## hexagonal PbSi2C3 (P63mc)
DFT (r2SCAN) results
calculated density: 6.496 g/cm^3
average nearest-neighbor distance ⟨dNN⟩: 1.925 Å
unit-cell parameter a: 3.281 Å
cell length c: 16.42 Å
average of the 4 shortest interatomic distances from the Pb site: 2.189 Å